ZrPtNi4 in F-43m, cubic, P = 2.5 GPa
functional: LDA (VWN)
electronic density of states near the Fermi level (within about 0.2 eV): 1.060 states/eV per atom